Computed values

vdW-DF-cx run on ditantalum boride (space group I4/mcm, #140) finished: DOS within ~0.2 eV of EF = 0.471 states/eV per atom